Computed values

At the r²SCAN level, Pb at the Bi position (PbBi) in kyawthuite (BiSbO4) (x_Pb = 25%) shows a calculated width of the largest electronic gap close to EF of 2.213 eV and a calculated HOMO-LUMO gap of 0.368 eV.